First-principles data

Nb(CH3)3Cl2 on the Si-terminated (10-12) surface of NbSi2 precovered with 5.2 I/nm², surface cell area 1.53 nm² | rev-vdW-DF2 (remark: this method missed its lab check on clean surfaces; it binds differently on the clean surface) | change in adsorption energy from the clean surface (positive if weaker): 1.07 eV
non-crystalline In–Ga–Zn oxide with [In]:[Ga]:[Zn] = 3:2:1, O atom (neighbours Ga at 1.82 Å (which has 4 O), Zn at 1.95 Å (4 O), In at 2.10 Å (6 O); 3.83 Å from the defect) at an O vacancy holding one H (charge -1; as H on metal; the missing O was bonded to 1 In and 2 Ga; nearest metals Ga at 1.8 Å, In at 2.4 Å, Ga at 2.8 Å, In at 3.4 Å and Ga at 3.5 Å) | DFT-r2SCAN (remark: not checked against measurements; a learned potential made the glass; it may ionize in a larger cell; metals trap two of the electrons, and in HSE06 such forms are almost never as stable as charge +1; without the cell's charged background, about 0.2 eV higher per unit of positive charge; with the core hole its sign may differ) | initial-state O 1s binding-energy shift (relative to its element's mean in the defect-free film): 0.02 eV | initial-state O 1s binding-energy shift (relative to the same atom without the defect): -0.37 eV
HfAl2O5 (amorphous), one H2 molecule | transition-state theory on r2SCAN on r2SCAN+rVV10 geometries (remark: not checked against measurements; a learned potential made the glass; for the intact gas, which may also react with the glass; may be too low, as a cell with no path isn't counted; uncertain by an order of magnitude or more; a real film may be far more permeable; in some cells one of the path's saddles is unconfirmed, so the barrier may be too low) | log10 of the permeability in mol/(m s Pa) (dilute gas, 25 °C, median over 4 cells): -45.5 | log10 of the permeability in mol/(m s Pa) (dilute gas, 200 °C, median over 4 cells): -33.7 | log10 of the permeability in mol/(m s Pa) (dilute gas, 400 °C, median over 4 cells): -27.7
S substituting for Cu at the Σ9 (221)[1-10] symmetric tilt grain boundary in fcc Cu, uniaxial tensile strain along the GB normal at 0 K with fixed transverse dimensions, one sulfur atom per 0.39 nm² of GB, bicrystal of 80 sites, 5.1 Å wide at its narrowest, 12 Å between GBs | RPBE (remark: not checked against measurements; less sure, as a step didn't converge; the boundary with S gave way in part first, so it may depend much on the loading steps) | change in the ideal tensile strength from the clean boundary's: -22.5 %
TaN (space group Fm-3m), free-standing 0.44 nm thick (100) film, 2 atomic layers | RPBE on rescaled r2SCAN geometries | density of states at the Fermi level: 0.568 states/(eV atom)
bare Pt(111), Ge atom (in GeH; bonded to H, and to 3 Pt of the surface) of reacted GeH4 (split into GeH (on Pt) and 3 × H (on Pt)), coverage 0.94 per nm² | r2SCAN+rVV10 (remark: other products may be lower) | bond length Ge-H: 1.53 Å | bond length Ge-Pt (to the surface): 2.37 Å | height above the adsorbate-free surface's top heavy atom: 1.8 Å
amorphous In-Zn mixed oxide with a molar In-to-Zn ratio of 1:3, In atom (bonded to 5 O; to 6 O without the defect; 2.75 Å from the defect) at two interstitial H from a split H2 (charge 0; as one H on metal and a hydroxyl; the metals nearest to either H are Zn at 1.6 Å, Zn at 1.7 Å, Zn at 2.5 Å, Zn at 2.5 Å and In at 2.7 Å) | DFT-r2SCAN (remark: such values missed their lab check, which had only other elements; a learned potential made the glass; includes a lasting rearrangement of the glass) | quadrupole coupling C_Q of ¹¹⁵In: 231 MHz | field-gradient asymmetry η: 0.36
(100) surface of Si0.5Ge0.5 with each dimer capped by OH at silicon and H at germanium, the groups alternating sides along the row, F atom (bonded to Si of the surface) of reacted NF3 (split into F2N (on Ge) and F (on Si)), surface coverage 0.82 nm⁻² | HSE06 ΔSCF on r2SCAN+rVV10 geometries (remark: one random arrangement of the alloy; other products may be lower) | core-level F 1s binding energy (from the vacuum level of the adsorbate-free surface, calibrated to one measured line): 690.01 eV
non-crystalline In–Ga–Zn oxide with [In]:[Ga]:[Zn] = 1:1:4, O atom (bonded to 1 In, 2 Ga and 1 Zn; to 1 In and 2 Ga without the defect; 3.04 Å from the defect) at interstitial H (charge -1; as H on metal; nearest metals Zn at 1.6 Å, Ga at 2.2 Å, Ga at 2.6 Å, Ga at 3.0 Å and Zn at 3.1 Å) | HSE06 on r2SCAN geometries (remark: such values missed their lab check; a learned potential made the glass; usually not the lowest form at this charge; includes a lasting rearrangement of the glass) | quadrupole coupling C_Q of ¹⁷O: 4.23 MHz
an O vacancy near the interface of SiO2 on the polar faces of Al0.25Ga0.75N, 5.6 Å into the amorphous SiO2 from interface 1, the metal face, (0001), of Al0.25Ga0.75N against SiO2, at a site bonded to 2 Si | TASK (remark: one site in one model; shallow levels aren't counted) | stable charge with the Fermi level at the VBM of Al0.25Ga0.75N: 2 e | stable charge with the Fermi level at the CBM of Al0.25Ga0.75N: 0.00 e
cubic PtAl2 (platinum dialuminide) (space group Fm-3m, #225), freestanding 2.29-nm-thick (110)-oriented thin film, number of atomic layers: 11, T: 300 K, transport axis: [001] | PBEsol + non-self-consistent spin-orbit coupling on rescaled r2SCAN geometries (remark: not checked against measurements) | ballistic conductance per width: 17.4 G₀/nm | ballistic conductance per cross-sectional area: 0.590 ×10¹⁵ S/m² | ratio to the bulk's ballistic conductance per area: 0.678 | ratio to the bulk's conductivity (at the same constant relaxation time): 0.440
amorphous In-Ga mixed oxide with a molar In-to-Ga ratio of 3:1, Ga atom (bonded to 6 O; 2.46 Å from the defect) at interstitial H (charge +1; as a hydroxyl; nearest metals Ga at 2.5 Å, In at 2.5 Å, Ga at 2.7 Å, In at 2.7 Å and Ga at 3.0 Å) | DFT-r2SCAN (remark: such values missed their lab check; a learned potential made the glass; includes a lasting rearrangement of the glass) | quadrupole coupling C_Q of ⁷¹Ga: 17.4 MHz | field-gradient asymmetry η: 0.64